Computed values

Calculations on Ga<sub>3</sub>SiCN<sub>3</sub> in P3m1 with BSE on r2SCAN yield a X-ray linear dichroism (XLD) at the carbon K edge of 1.50 Mb and a Bethe-Salpeter exciton binding energy E<sub>b</sub> of the first C 1s absorption peak of -2.3 eV.
With BSE on r2SCAN, we obtain for C2Cl4F2 in C2/m a X-ray linear dichroism (XLD) at the carbon K edge of 21.20 Mb and a Bethe-Salpeter exciton binding energy E<sub>b</sub> of the first C 1s absorption peak of 4.6 eV.
Calculations on LiBC in P6<sub>3</sub>/mmc with BSE on r2SCAN yield a X-ray linear dichroism (XLD) at the carbon K edge of 4.20 Mb and a Bethe-Salpeter exciton binding energy E<sub>b</sub> of the first C 1s absorption peak of -0.2 eV.
With BSE on r2SCAN, we obtain for Lu<sub>2</sub>CI<sub>2</sub> in R-3m a X-ray linear dichroism (XLD) at the carbon K edge of 2.60 Mb and a Bethe-Salpeter exciton binding energy E<sub>b</sub> of the first C 1s absorption peak of -0.5 eV.
With BSE on r2SCAN, we obtain for RbCOF<sub>3</sub> in P2<sub>1</sub>/c a X-ray linear dichroism (XLD) at the carbon K edge of 24.30 Mb and a Bethe-Salpeter exciton binding energy E<sub>b</sub> of the first C 1s absorption peak of 4.6 eV.
With BSE on r2SCAN, we obtain for Al<sub>4</sub>C<sub>2</sub>SeS in I-4 a X-ray linear dichroism (XLD) at the carbon K edge of 1.50 Mb and a Bethe-Salpeter exciton binding energy E<sub>b</sub> of the first C 1s absorption peak of -2.4 eV.
Calculations on B<sub>4</sub>C in Cm with BSE on r2SCAN yield a X-ray linear dichroism (XLD) at the carbon K edge of 6.80 Mb and a Bethe-Salpeter exciton binding energy E<sub>b</sub> of the first C 1s absorption peak of 0.6 eV.
With BSE on r2SCAN, we obtain for CaZnC<sub>2</sub>O<sub>6</sub> in R-3 a X-ray linear dichroism (XLD) at the carbon K edge of 26.10 Mb and a Bethe-Salpeter exciton binding energy E<sub>b</sub> of the first C 1s absorption peak of 5.1 eV.
With BSE on r2SCAN, we obtain for Pr2CF2 in P-3m1 a X-ray linear dichroism (XLD) at the carbon K edge of 1.40 Mb and a Bethe-Salpeter exciton binding energy E<sub>b</sub> of the first C 1s absorption peak of -2.5 eV.